Simulation summary

## interstitial nickel within the layer of free-standing single-layer 2H-MoTe₂
rev-vdW-DF2 results
remark: not checked against measurements
formation enthalpy of the neutral defect with respect to fcc Ni: 0.83 eV

## gas-phase reaction MoOCl4 + Si(NH2)(OSiH3)3 → MoO(NH2)Cl3 + SiCl(OSiH3)3, second reactant: a molecular model of an amino group on oxide; surface modeled: silicon oxynitride
transition-state theory with Eckart tunneling on r2SCAN-D4//ωB97X-D3(BJ) results
remark: not checked against measurements
log10 of the high-pressure-limit rate constant (cm³ molecule⁻¹ s⁻¹) at 100 °C: -22.3
log10 of the high-pressure-limit rate constant (cm³ molecule⁻¹ s⁻¹) at 200 °C: -21.4
log10 of the high-pressure-limit rate constant (cm³ molecule⁻¹ s⁻¹) at 300 °C: -20.7
log10 of the high-pressure-limit rate constant (cm³ molecule⁻¹ s⁻¹) at 400 °C: -20.3